[r2SCAN-D4//ωB97X-D3(BJ)] gaseous ZnMe2(NHMe2), name: (dimethylamine)dimethylzinc (remark: not checked against measurements): vertical ionization energy = 8.19 eV, first adiabatic ionization energy = 7.31 eV
[scalar-relativistic MP2] free pair of neutral ruthenium and xenon atoms, lowest electronic state found, head-on collision, by centre-of-mass energy (remark: not checked against measurements): minimum internuclear distance at a collision energy of 1 eV = 2.225 Å, minimum internuclear distance at a collision energy of 3 eV = 2.018 Å, minimum internuclear distance at a collision energy of 10 eV = 1.773 Å, minimum internuclear distance at a collision energy of 30 eV = 1.520 Å, minimum internuclear distance at a collision energy of 100 eV = 1.237 Å, minimum internuclear distance at a collision energy of 300 eV = 0.979 Å